First-principles data

Formula; Symmetry; System; Functional; Remark; Result; observed
Lu2UO6; P2/c, no. 13; temperature: 900, bands: hse06, carriers: electrons, doping: 19; derived from AMSET without the carriers' screening of phonons (r2SCAN's bands fitted to HSE06's, with spin-orbit coupling), and from the phonons' Boltzmann equation (r2SCAN); -; peak n-type ZT at 900 K with the lattice thermal conductivity scaled from 300 K 0.0346; -
Na3Rh4Ga4; I-43m; spin-orbit: if heavy; r2SCAN meta-GGA; -; r2SCAN resistivity of a square wire of width 8 nm at 300 K, including any spin-orbit correction 98.9 uOhm cm; -
CaPd2Al; P63/mmc, no. 194; -; r2SCAN meta-GGA; -; net spin moment 0.00 μB/atom; -
Mg2HgCdSe4; I-42m, no. 121; -; perturbation theory (r2SCAN); -; ε_inf specified in the AMSET settings 5.8; -
ZnTe; F-43m; temperature: 300; HSE06 hybrid DFT; -; lattice thermal cond. κ_latt ∥ c (T = 300 K, HSE06, Boltzmann eq.) 17.29 W/(m K); thermal conductivity = 18 W/(m K) (300 K, lattice part)
Fe8Co2Si; C2/m, no. 12; (101) surface; r2SCAN meta-GGA; -; E_surf 2.55 J m⁻²; -
Zn2Sn2Sb3As; C2, no. 5; -; r2SCAN+rVV10, harmonic; -; one-dimensional root-mean-square displacement of antimony at 298 K from dispersion-corrected r2SCAN 0.111 angstrom; -
potassium carbodiimide; C2/m, no. 12; -; r2SCAN+rVV10; -; "theoretical density 2.24 g/cm³; energy above the convex hull of competing phases -167 meV per atom; cohesive energy Ec 4.46 eV atom⁻¹"; -
Ag3In2; P-3m1, no. 164; -; r2SCAN meta-GGA; -; formation enthalpy -0.04 eV atom⁻¹; -
CeZr7O16; P-4m2, no. 115; -; r2SCAN meta-GGA; -; r2SCAN-BTE phonon thermal conductivity at 300 K, maximised over all directions 2.88 W/(m K); -
niobium tetratelluride; P4/ncc, no. 130; -; r2SCAN+rVV10; -; formation enthalpy -0.39 eV atom⁻¹; -
ZrNbSb; Pnma, no. 62; -; r2SCAN, for the best-conducting or the mean polarisation; above a zero of ε1 at 1.28 eV that is too damped to count; lowest plasmon excitation energy (polarization-averaged or polarized along the best-conducting direction) 18.26 eV; -